Computed values

Formula & Symmetry & Case & Theory & Result \\
\hline
AlSe & R-3m & (0001) slab & r2SCAN+rVV10 & surface energy 0.12 J m⁻² \\
ZnW56Ti8 & R3m & spin-restricted & DFT-r2SCAN & density ρ 17.31 g/cm3; cohesive energy 7.40 eV atom⁻¹; DOS(EF) 0.44 per eV per atom \\